| Formula | Case | Method | Remark | Thermodynamic energy threshold E$_{thr}$ at 0 K [eV] |
|---|---|---|---|---|
| gas-phase dissociative electron attachment e⁻ + Si(O)MeCl → SiMeCl + O⁻ | - | ωB97M-V//ωB97X-D3(BJ) | not checked against measurements | 4.58 |
| gas-phase ion-pair dissociation e⁻ + MoOBr$_{2}$ → MoOBr⁺ + Br⁻ + e⁻ | - | ωB97M-V//ωB97X-D3(BJ) | not checked against measurements | 8.66 |
| gas-phase dissociative electron attachment e⁻ + SiH2(NMe2)2 → SiH2(NMe2)⁻ + NMe2 | - | PBE0-D3(BJ)//ωB97X-D3(BJ) | not checked against measurements | 2.74 |
| the gas-phase ion-pair formation e⁻ + nPrCHO → CH3CH2CHCHO⁺ (rearranged) + H⁻ + e⁻ | parent molecule: butanal | B2GP-PLYP-D3(BJ)//ωB97X-D3(BJ) | not checked against measurements | 10.02 |
| the gas-phase dissociative electron attachment e⁻ + HfCl(OMe)2 → Hf(OMe)2 + Cl⁻ | - | CCSD(T)//ωB97X-D3(BJ) | not checked against measurements | 1.44 |
| gas-phase dissociative ionization e⁻ + GaCl(NMe3) → GaCl⁺ + NMe3 + 2 e⁻ | - | CCSD(T)//ωB97X-D3(BJ) | not checked against measurements | 10.54 |
| gas-phase dissociative ionization e⁻ + SnHEt2 → SnHEt + C2H5⁺ + 2 e⁻ | - | B2GP-PLYP-D3(BJ)//ωB97X-D3(BJ) | not checked against measurements | 9.58 |
| Sn(SH)$_{2}$⁻ formation through loss of neutral SH in DEA to gaseous Sn(SH)$_{3}$ | - | B2GP-PLYP-D3(BJ)//ωB97X-D3(BJ) | not checked against measurements | 0.08 |
| the gas-phase dissociative ionization e⁻ + B(NH3) → B + NH3⁺ + 2 e⁻ | - | PBE0-D3(BJ)//ωB97X-D3(BJ) | not checked against measurements; the neutral has a lower form | 10.76 |
| dissociative attachment process e + TaF(OH) → F⁻ + Ta(OH) in the gas phase | - | ωB97M-V//ωB97X-D3(BJ) | not checked against measurements; a ground state's spin is unsure | 3.20 |
| dissociative attachment of a free electron to OsH$_{2}$ (gas phase, products OsH⁻ and H) | - | ωB97M-V//ωB97X-D3(BJ) | not checked against measurements; a ground state's spin is unsure | 1.96 |
| gas-phase ion-pair formation e⁻ + Mo(allyl)(CO) → Mo(CO)⁺ + allyl⁻ + e⁻ | - | ωB97M-V//ωB97X-D3(BJ) | not checked against measurements; unsure, as CCSD(T) disagrees; a ground state's spin is unsure | 8.58 |
| OH⁻ + VO$_{2}$ fragmentation channel in DEA to gaseous VO$_{2}$(OH) | - | CCSD(T)//ωB97X-D3(BJ) | not checked against measurements; some of this molecule's thresholds have a large triples correction | 3.11 |
| the gas-phase dissociative electron attachment e⁻ + Te(vinyl) → Te + C2H3⁻ | - | B2GP-PLYP-D3(BJ)//ωB97X-D3(BJ) | not checked against measurements | 2.04 |
| gas-phase dissociative electron attachment e⁻ + MoMe(CO)2 → Mo(CO)2 + CH3⁻ | - | B2GP-PLYP-D3(BJ)//ωB97X-D3(BJ) | not checked against measurements; a ground state's spin is unsure | 2.61 |
| gas-phase dissociative electron attachment e⁻ + YHEt2 → YHEt + C2H5⁻ | - | PBE0-D3(BJ)//ωB97X-D3(BJ) | not checked against measurements | 3.10 |
| the gas-phase dissociative electron attachment e⁻ + FeCl2 → FeCl + Cl⁻ | - | PBE0-D3(BJ)//ωB97X-D3(BJ) | not checked against measurements; a ground state's spin is unsure | 1.12 |
| gas-phase dissociative electron attachment e⁻ + Rh(C5Me5)(CO) → Rh(C5Me5)⁻ + CO | - | ωB97M-V//ωB97X-D3(BJ) | not checked against measurements; a ground state's spin is unsure | 1.38 |
| the gas-phase dissociative electron attachment e⁻ + AlCl → Al + Cl⁻ | - | ωB97M-V//ωB97X-D3(BJ) | not checked against measurements | 1.72 |
| electron-impact ion-pair formation from gas-phase InFCl₂ giving InCl₂⁺ and F⁻ | - | CCSD(T)//ωB97X-D3(BJ) | not checked against measurements | 9.32 |
| ion-pair dissociation of gaseous WO into W⁺ and O⁻ by electron impact | - | r2SCAN-D4//ωB97X-D3(BJ) | not checked against measurements; includes a large, rough spin-orbit shift; a ground state's spin is unsure | 13.36 |
| the gas-phase dissociative electron attachment e⁻ + HOCl → OH⁻ + Cl | - | B2GP-PLYP-D3(BJ)//ωB97X-D3(BJ) | not checked against measurements | 0.46 |
| gas-phase EI fragmentation ClF$_{4}$ + e⁻ → [ClF$_{3}$]⁺ + F + 2e⁻ | - | CCSD(T)//ωB97X-D3(BJ) | not checked against measurements | 12.93 |
| gas-phase dissociative electron attachment e⁻ + SiCl2(OiPr) → SiCl2⁻ + OiPr | - | B2GP-PLYP-D3(BJ)//ωB97X-D3(BJ) | not checked against measurements | 2.05 |
| gas-phase ion-pair formation e⁻ + GaH2(OEt) → GaH2⁻ + OEt⁺ (rearranged) + e⁻ | - | B2GP-PLYP-D3(BJ)//ωB97X-D3(BJ) | not checked against measurements | 9.30 |
| the gas-phase dissociative ionization e⁻ + SnH2(OMe2) → SnH2⁺ (as loosely held pieces) + Me2O + 2 e⁻ | - | CCSD(T)//ωB97X-D3(BJ) | not checked against measurements | 8.41 |
| gas-phase dissociative electron attachment e⁻ + SnH2(NHMe2) → SnH2⁻ + HNMe2 | - | r2SCAN-D4//ωB97X-D3(BJ) | not checked against measurements | -0.23 |
| gas-phase dissociative ionization e⁻ + Ru(dmbd)(CO)3 → Ru(dmbd)(CO)2⁺ + CO + 2 e⁻ | dmbd: 2,3-dimethylbutadiene | PBE0-D3(BJ)//ωB97X-D3(BJ) | not checked against measurements | 8.72 |
| Fe(CO)$_{4}$⁻ formation through loss of neutral PH$_{3}$ in DEA to gaseous Fe(CO)$_{4}$(PH$_{3}$) | - | B2GP-PLYP-D3(BJ)//ωB97X-D3(BJ) | not checked against measurements; the double hybrid and the other functionals disagree; spin-contaminated | 1.15 |
| gas-phase dissociative electron attachment e⁻ + Hf(NHMe)(OMe)3 → Hf(NHMe)(OMe)2 + OCH3⁻ | - | ωB97M-V//ωB97X-D3(BJ) | not checked against measurements | 3.64 |
| gas-phase dissociative ionization e⁻ + NiCl2(NMe3) → NiCl2⁺ + NMe3 + 2 e⁻ | - | r2SCAN-D4//ωB97X-D3(BJ) | not checked against measurements; a ground state's spin is unsure | 12.71 |
| CF$_{3}$CF$_{2}$CH$_{2}$O + H⁺ + 2e⁻ channel in the electron ionization of gas-phase C$_{2}$F$_{5}$CH$_{2}$OH | parent molecule: 2,2,3,3,3-pentafluoro-1-propanol | PBE0-D3(BJ)//ωB97X-D3(BJ) | - | 17.95 |